First-principles data

Co₃Al [Fm-3m, cubic], Fe substitutional on Co (FeCo) (next to 4 Al and 4 Co), 1 out of 24
functional: SOGGA
remark: doubtful: it includes the strain energy of another functional's geometry
substitution energy: 0.1 eV

hafnium indium carbide [R3m, rhombohedral], Ti substitutional on Hf (TiHf) (site 1 of 2), 1 out of 14
functional: HSE06
remark: doubtful: it includes the strain energy of another functional's geometry
substitution energy: 0.2 eV

yttrium hexaboride [Pm-3m, cubic], Ru substitutional on Y (RuY), 1 out of 8
functional: PET-OMat-S (machine-learned potential)
substitution energy: 4.5 eV

La5Rh2Ge [Fmmm], As substituting for Ge, 1 in 4
functional: r2SCAN
substitution energy: -1.1 eV